elementary step MoOF* → MoF* + O* on C-covered Mo(110) with 8.9 preadsorbed C atoms per nm², slab area 1.12 × 10⁻¹⁴ cm² per cell / harmonic transition-state theory on rev-vdW-DF2 (remark: this method missed its lab check on clean surfaces' barriers; the surface itself rearranges; the layer rearranges into a higher form than its reference, and a lower one may exist; the layer has a lower arrangement that the search missed; may include a further rebuilding of the surface) / log10 of the reverse rate coefficient in s⁻¹ per surface site at 300 °C, for unit coverages of the reacting species 2.8
the reaction SiHI2* → SiI2* + H* on Si-terminated tetragonal MoSi2(112) / harmonic transition-state theory on r²SCAN+rVV10//rev-vdW-DF2 (remark: the same calculation in rev-vdW-DF2 missed its lab check on barriers; a pose with a barely broken bond is lower) / log10 of the reverse rate coefficient in s⁻¹ per surface site at 300 °C, for unit coverages of the reacting species 4.0
reaction H2O* + F* → HF* + OH* on the Ru(0001) surface / harmonic transition-state theory on RPBE//rev-vdW-DF2 / log10 of the reverse rate coefficient in s⁻¹ per surface site at 300 °C, for unit coverages of the reacting species 12.2